Computed values

[transition-state theory on HSE06-D3(BJ)//r²SCAN+rVV10] α-cristobalite SiO₂(101) with a surface fluorine density of 4.9 nm⁻², etch step (*O)3SiF + HF(g) + HF(g) → (*O)2SiF2 + *OH + HF(g) (HF breaking the Si-O back bond, with a second HF as the proton's relay), 1.63 nm² slab model (remark: r2SCAN+rVV10 missed its lab check on barriers): log10 of the rate constant of crossing the barrier in s⁻¹ (from the adsorbed state, 25 °C) = -5.0, log10 of the rate constant of crossing the barrier in s⁻¹ (from the adsorbed state, 250 °C) = 1.8, log10 of the rate constant of crossing the barrier in s⁻¹ (from the adsorbed state, 600 °C) = 5.3
[HSE06+D3(BJ)//r²SCAN+rVV10] one Ni adatom on Cl/Si(100)-(2×1) with Cl–Si–Si–Cl dimers (remark: the same calculation in r2SCAN+rVV10 missed its lab check on metal adatoms; it lies within the top layers, so is no ordinary adatom): adsorption energy from the free atom (negative if bound) = -3.127 eV